Simulation summary

With Boltzmann equation in PET-OMat, on a structure that the potential relaxed and DFT didn't, with Pt's mass set to 106.4, we obtain for PtCuO2 [Pmna, orthorhombic] (temperature: 300, mass of: Pt, mass: 106.4) (remark: without scattering by spins) an average κ_L at room temperature (MLIP, BTE, one element's mass modified) of 24.69 W/m·K, a κ_L along the highest-κ_L direction with one element's mass modified (BTE, MLIP, 300 K) of 28.42 W/m·K, a Boltzmann-transport lattice thermal conductivity κ_l along the poorest-conducting direction at room temperature from a machine-learned force field after mass substitution on one element of 20.69 W/m·K, a κ_lat anisotropy (max/min) at room temperature from the phonon BTE using an ML potential, with mass substitution on one element of 1.37, an average isotopically pure lattice thermal conductivity at room temperature (BTE, machine-learning potential, atomic mass of one element changed) of 25.02 W/m·K and a lattice thermal conductivity along the a axis at room temperature from the Boltzmann transport equation using a machine learning interatomic potential, with the mass of one element altered of 28.42 W/m·K.
With Boltzmann equation in PET-MAD, on a structure that the potential relaxed and DFT didn't, with Ga's mass set to 50.9, we obtain for YGaO3 [R-3] (temperature: 300, mass of: Ga, mass: 50.9) an average κ_L at room temperature (MLIP, BTE, one element's mass modified) of 5.75 W/m·K, a κ_L along the highest-κ_L direction with one element's mass modified (BTE, MLIP, 300 K) of 5.82 W/m·K, a Boltzmann-transport lattice thermal conductivity κ_l along the poorest-conducting direction at room temperature from a machine-learned force field after mass substitution on one element of 5.62 W/m·K, a κ_lat anisotropy (max/min) at room temperature from the phonon BTE using an ML potential, with mass substitution on one element of 1.04, an average isotopically pure lattice thermal conductivity at room temperature (BTE, machine-learning potential, atomic mass of one element changed) of 5.76 W/m·K and a mean frequency-normalised phonon broadening at room temperature from Boltzmann transport using an ML force field with one element's atomic mass artificially changed of 3.20 %.